DFT results

formula  space group  case  theory  result
SnSi2Ge3  #44  under uniaxial strain of -3% in the [010] direction, other dimensions fixed  GFN1-xTB (tight binding)  energy relative to the unstrained cell 9.224 meV/atom; uniaxial stress, positive in tension -4.133 GPa
KY2CuS4  #63  biaxially strained by +0.5% in the (001) plane  PET-OMAD-S+D3(BJ) (machine-learned potential)  energy relative to the unstrained cell 0.412 meV/atom; mean in-plane stress, positive in tension 0.612 GPa
scheelite-type NaO4I  #88  biaxially strained by -1.5% in the (001) plane  optB88-vdW  energy relative to the unstrained cell 1.553 meV/atom; mean in-plane stress, positive in tension -1.140 GPa
LuYCo4  #216  [110] axis strained uniaxially by +2%  PET-OMat-S (machine-learned potential)  energy relative to the unstrained cell 1.454 meV/atom; uniaxial stress, positive in tension 1.579 GPa